| Compound | Case | Theory | C_Q(⁶⁹Ga) [MHz] | Voronoi spin population of the atom [electrons] |
|---|---|---|---|---|
| hexagonal GaN | defect pair of a native nitrogen interstitial and a boron atom occupying a gallium lattice site (N_i–B_Ga), charge 0, spin 1/2, about Cs symmetry, nucleus: Ga with 4 N at 1.92 to 1.94 Å, 2.97 Å from the atom with the most spin | PBEsol on HSE06 geometries | 11.6 | 0.002 |